DFT results

r2SCAN+rVV10 predicts that wurtzite Al0.75Sc0.25N doped with Zr (6.25% of cation sites), charge-compensated by cation vacancies (2.08% of cation sites) ((0001) film at +1% biaxial strain, one quasi-random Al32Sc12Zr3N48 cell, single domain) (remark: this method missed its lab check) has an effective piezoelectric coefficient d33,f of a clamped film along the film normal of 14.57 pm/V.
ωB97M-V//ωB97X-D3(BJ) predicts that gaseous ZnEt(OEt) (name: ethoxo(ethyl)zinc) (remark: the ion is at best metastable) has a Zn 4s weight in the excess-electron MO of the relaxed anion of 40 %, a C 2p weight in the excess-electron MO of the relaxed anion of 12 %, an O 2p weight in the excess-electron MO of the relaxed anion of 5 %, a C 2s weight in the excess-electron MO of the relaxed anion of 5 %, an excess-electron orbital weight outside the occupied free-atom shells (relaxed anion) of 34 % and a r_rms (added-electron orbital, anion at its optimized geometry) of 2.4 Å.